Formula & Symmetry & Functional & Rms displacement along one axis at 298 K (Hf) [Å] & Rms displacement along one axis at 298 K (B) [Å] & Rms displacement along one axis at 298 K (N) [Å] \\
\hline
Hf3BN2 & Immm & r2SCAN & 0.051 & 0.058 & 0.061 \\